Computed values

## F3 Rh1 (R-3c)
vdW-DF results
heat of formation: -1.89 eV atom⁻¹
expt.: formation enthalpy -143.6 kcal/mol, or -1.557 eV/atom (298 K)

## Ta2WV (P4/mmm)
r²SCAN results
heat of formation: -0.03 eV atom⁻¹

## In5Al3Sb8 (Cm)
r²SCAN results
heat of formation: -0.24 eV atom⁻¹

## Ba1 Br4 I4 Sr3 (Pm)
rev-vdW-DF2 results
remark: doubtful: it includes the strain energy of another functional's geometry
heat of formation: -2.27 eV atom⁻¹

## Au3 Pt2 Y1 (Imm2)
HSE06 results
heat of formation: -0.68 eV atom⁻¹

## ScSbS2 (P1)
PBEsol results
heat of formation: -1.25 eV atom⁻¹

## Hf1 I6 Li2 (R-3)
r2SCAN+D3(BJ) results
heat of formation: -1.46 eV atom⁻¹

## RhCu7 (P4/mmm)
PET-OMAD-S (machine-learned potential) results
heat of formation: 0.02 eV atom⁻¹